Q: What does PET-OMAD-S (machine-learned potential) give for Ag5Al4 (Immm, #71)?
A: The Voigt–Reuss–Hill shear modulus is 27.68 GPa, the isotropic Young's modulus in the Voigt–Reuss–Hill (VRH) scheme is 76.28 GPa, the VRH Poisson's ratio is 0.378, the longitudinal sound velocity v_l (polycrystalline) is 4.362 km s⁻¹, the polycrystalline transverse sound velocity is 1.933 km s⁻¹ and the θ_D from the mean sound velocity is 257.1 K.

Task: estimate the PET-OMat-S (machine-learned potential) result for BaMoSbO6 (P-31c).
Answer: Voigt–Reuss–Hill shear modulus 32.58 GPa, isotropic Young's modulus in the Voigt–Reuss–Hill (VRH) scheme 86.64 GPa, elastic stiffness constant C11 174.3 GPa, elastic stiffness constant C12 105.6 GPa, elastic stiffness constant C13 42.71 GPa and elastic stiffness constant C33 96.93 GPa

Task: estimate the r2SCAN+D3(BJ) result for H3S2 (P1, #1).
Answer: Voigt–Reuss–Hill shear modulus 4.44 GPa, isotropic Young's modulus in the Voigt–Reuss–Hill (VRH) scheme 11.60 GPa and VRH Poisson's ratio 0.306

Task: estimate the PET-OMAD-S (machine-learned potential) result for Al7InN2P6 (Pmm2, #25).
Answer: Voigt–Reuss–Hill shear modulus 45.36 GPa, isotropic Young's modulus in the Voigt–Reuss–Hill (VRH) scheme 116.7 GPa, VRH Poisson's ratio 0.286, calculated Vickers hardness (empirical relation) 6.850 GPa, longitudinal sound velocity v_l (polycrystalline) 7.122 km s⁻¹ and polycrystalline transverse sound velocity 3.898 km s⁻¹

Task: estimate the GGA-PBEsol result for ordered Mg0.5Zn0.5Se (P-6m2, #187).
Answer: Voigt–Reuss–Hill shear modulus 17.59 GPa, isotropic Young's modulus in the Voigt–Reuss–Hill (VRH) scheme 47.83 GPa, elastic stiffness constant C11 86.03 GPa, elastic stiffness constant C12 65.04 GPa, elastic stiffness constant C13 35.53 GPa and elastic stiffness constant C33 75.78 GPa

Q: What does GGA-PBEsol give for Hg2PbSiP4 (I-4)?
A: The Voigt–Reuss–Hill shear modulus is 30.88 GPa, the isotropic Young's modulus in the Voigt–Reuss–Hill (VRH) scheme is 80.50 GPa, the elastic stiffness constant C11 is 96.10 GPa, the elastic stiffness constant C12 is 54.21 GPa, the elastic stiffness constant C13 is 55.51 GPa and the elastic stiffness constant C33 is 91.95 GPa.

Q: What does PET-OMat-S+D3(BJ) (machine-learned potential) give for Cu2S4ZnZr (Pmn21, #31)?
A: The Voigt–Reuss–Hill shear modulus is 15.59 GPa, the isotropic Young's modulus in the Voigt–Reuss–Hill (VRH) scheme is 43.94 GPa, the VRH Poisson's ratio is 0.409, the longitudinal sound velocity v_l (polycrystalline) is 4.802 km s⁻¹, the polycrystalline transverse sound velocity is 1.883 km s⁻¹ and the θ_D from the mean sound velocity is 236.3 K.

Task: estimate the SevenNet-l3i5 (machine-learned potential) result for HfSiSm (I4/mmm, #139).
Answer: Voigt–Reuss–Hill shear modulus 29.16 GPa, isotropic Young's modulus in the Voigt–Reuss–Hill (VRH) scheme 78.06 GPa, elastic stiffness constant C11 109.3 GPa, elastic stiffness constant C12 79.25 GPa, elastic stiffness constant C13 51.71 GPa and elastic stiffness constant C33 140.3 GPa